Calculated properties

Compound & System & Method & Remark & Free energy of the sixth transition state (Ge-O bond breaking) relative to the isolated reactants at 25 °C [kJ/mol] \\
\hline
the aqueous cleavage of the Ge-O bond of Ge(OH)3-OGe(OH)3 (a cluster model of GeO2) by oxalic acid & 3 further explicit waters, etchant at 1 mol/L, associative path & LC-ωPBE-D3(BJ)/SMD//B3LYP-D4 & this method missed its lab check; the vibrations don't confirm a saddle & 36.8 \\